Simulation summary

Formula	Symmetry	Case	Functional	Remark	Result
CH2CHCH on the (100) surface of rhodium	-	-	rev-vdW-DF2	-	net Bader charge of the adsorbate -0.29 e; adsorbate-induced work function change, one adsorbate per 1.16 nm² -0.48 eV; highest harmonic vibrational frequency of the adsorbate 3016 1/cm
Ti(CH3NCH2)(N(CH3)2) adsorbed on Al-terminated Al3Ti(110) precovered with 8.6 C per nm²	-	1.4 nm² cell	rev-vdW-DF2	this method missed its lab check on clean surfaces; the surface itself rearranges; the layer rearranges into a higher form than its reference, and a lower one may exist; the program warned about an electronic state; the layer has a lower arrangement that the search missed; may include a further rebuilding of the surface	adsorption energy penalty vs. the clean surface (positive = weaker binding) -1.28 eV
the reaction CoH* → Co* + H* on Co/Si-terminated CoSi2(110)	-	-	rev-vdW-DF2	-	Co–H distance in the transition state, breaking bond 2.64 Å; imaginary frequency of the transition state (magnitude, rigid slab) 144 1/cm; Bader charge on the adsorbate in the transition state (net) -0.48 e; zero-point vibrational energy correction to the forward reaction barrier -0.04 eV
monoclinic zirconia	-	(Hf_Zr + Al_Zr) complex, charge 0, spin 1/2, about C1 symmetry, nucleus: O with 1 Al at 1.85 Å and 2 Zr at 2.04 to 2.16 Å, 2.68 Å from the atom with the most spin	r2SCAN on HSE06 geometries	a lower, rearranged state exists; in a test radical the isotropic part was over 25% off the all-electron value	a_iso(¹⁷O) -8.90 MHz; ¹⁷O anisotropic hfi parameter (A∥ − a)/2 -8.14 MHz
α-quartz germanium dioxide	P3_121, no. 152	B_Ge, net spin 2 μB at charge +1 and 1 μB at charge 0, in a metastable form at charge 0	HISS	the same atoms are lower as another defect; the carrier changes its orbital on the way; a real capture probably passes through an excited state; such barriers missed their lab check, and real ones can be far lower	Marcus barrier for hole capture in charge state 0 0.05 eV
amorphous phase of In-Ga-Zn-O with 2:1:3 cation stoichiometry	-	O atom (neighbours Ga at 1.87 Å (which has 4 O), Zn at 2.03 Å (4 O), In at 2.06 Å (3 O), Zn at 2.17 Å (4 O); 3.27 Å from the defect) at an O vacancy (charge +2; the missing O was bonded to 2 In and 2 Zn; nearest metals In at 2.4 Å, In at 2.4 Å, Zn at 2.6 Å, Zn at 3.4 Å and Zn at 3.5 Å)	LAK ΔSCF on r2SCAN geometries	not checked against measurements; a learned potential made the glass; without the cell's charged background, about 0.2 eV higher per unit of positive charge	ΔEB(O 1s) with respect to the pristine-film O average 1.16 eV
gaseous SiCl2(NiPr2)	-	name: dichloro(diisopropylamido)silicon	binary-encounter-Bethe (BEB) theory on G0W0 levels//ωB97X-D3(BJ)	not checked against measurements	electron kinetic energy at the ionisation cross-section peak (E_peak) 70 eV
α-cristobalite SiO2(101) with a single-silanol density of 4.9 nm⁻²	-	reaction O-AlMe2* + AcOH → O-AlMe(OAc)* + CH4 (co-reactant's ligand exchange; following O-H* + AlMe3 → O-AlMe2* + CH4; the grafted Al is bonded to one O and one OH of the surface), 1.63 nm² cell	HSE06-D3(BJ)//r2SCAN+rVV10 with a ωB97M-V cluster correction	r2SCAN+rVV10 missed its lab check on barriers	energy barrier relative to the adsorbed reactants 0.48 eV; ΔE‡ relative to separated reactants -0.49 eV; reverse barrier from the adsorbed products 1.72 eV
a-In-Zn-O (cation ratio In:Zn = 1:5)	-	O atom (bonded to 1 In and 3 Zn; 2.75 Å from the defect) at interstitial H (charge -1; as H on metal; nearest metals Zn at 1.7 Å, In at 1.9 Å, In at 2.8 Å, Zn at 2.8 Å and Zn at 2.9 Å)	r²SCAN	not checked against measurements; a learned potential made the glass; usually not the lowest form at this charge; without the cell's charged background, about 0.2 eV higher per unit of positive charge; with the core hole its sign may differ	O 1s XPS binding energy shift (initial-state approximation) referenced to the mean of all O sites in the defect-free film 0.01 eV; initial-state oxygen 1s core-electron binding energy minus that of the same atom without the defect -0.28 eV
reaction PtCl2(CO)2* → PtCl2(CO)* + CO* on Si-terminated PtSi(011) (axes b < a < c) precovered with 17.7 Pt per nm²	-	1.58 nm² cell	harmonic transition-state theory on rev-vdW-DF2	this method missed its lab check on clean surfaces' barriers; the surface itself rearranges; may be too fast, as any rise to the separated fragments isn't counted	log10 of the reaction probability per gas-surface collision at 300 °C 0.0
a-In-Zn-O (cation ratio In:Zn = 1:3)	-	O atom (bonded to 3 In; 2.98 Å from the defect) at interstitial H (charge +1; as a hydroxyl; nearest metals Zn at 2.4 Å, Zn at 2.5 Å, In at 2.6 Å, In at 2.7 Å and In at 2.7 Å)	HSE06 on r2SCAN geometries	such values missed their lab check; a learned potential made the glass	¹⁷O quadrupolar coupling constant C_Q 4.94 MHz
reaction Ir(EtCp)(cod)* → Ir(cyclo[CCH2CH2CHCHCH2CH2CH])(EtCp)* + H* on Ir(111)	-	cod: 1,5-cyclooctadiene	harmonic transition-state theory on r2SCAN+rVV10//rev-vdW-DF2	the same calculation in rev-vdW-DF2 missed its lab check on barriers; an adsorbate's ring lies on the surface, and has nearly left its metal	log10(k_rev/s⁻¹) at 300 °C, per site at unit coverages -15.0
the reaction Al(CH3)2(Cp)* → Al(CH3)(Cp)* + CH3* on Al/Cu-terminated η2-CuAl(001) (axes b < c < a)	-	-	RPBE//rev-vdW-DF2	this method puts whole depositions too far uphill	ΔE_rxn (species adsorbed separately) -0.05 eV
Ni(111) carrying one adatom	-	reaction Ni(CO)3* + CO(g) → Ni(CO)4* at the added Ni atom (originally bonded to 3 Ni), 1.30 nm² cell	RPBE//r2SCAN+rVV10	not checked against measurements; a ligand lies nearer to the terrace than to the adatom; a state may be metastable	reaction energy of ligand uptake -1.01 eV
cubic AlSb (aluminum antimonide)	F-43m, no. 216	Sb_Al substitutional defect at a 30° Shockley partial with Al core, Burgers vector 1/6⟨112⟩, line along ⟨110⟩, glide plane (111), core structure: glide set, with its core atoms paired along the line, one defect per 17.5 Å of line	dielectric-dependent r2SCAN hybrid on r2SCAN geometries	the same calculation in r2SCAN missed its lab check in Si; includes the potential of a charged line, which depends on the cell	binding energy to the dislocation in charge state +1 (positive = attractive) 1.15 eV
orthorhombic HfO2 (hafnium oxide)	Pca2_1, no. 29	migration of the S_O–Va_O pair, path: the lowest for long-range travel along one line, charge 0	GGA-PBEsol	a rival form or path lies close; not checked against measurements	pressure derivative of the migration barrier, dE_m/dP 7.9 Å³; rate of change of the diffusion barrier with equibiaxial tensile strain in the (001) plane -66 meV/%; change in migration barrier per unit tensile strain, uniaxial stress along [100] 7 meV/%